crystal & space group & theory & n-type DOS effective mass [m₀] & 300 K effective density of conduction-band states NC [cm⁻³] & energy separation to the next conduction band [eV] & mh [m₀] & density of states effective mass of holes [m₀] & effective density of states at the valence band edge at 300 K [cm⁻³] \\
\hline
orthorhombic BaMgS2 & No. 62 & r2SCAN+rVV10 & 0.53 & 9.8e+18 & 0.58 & 1.1 & 2.5 & 9.8e+19 \\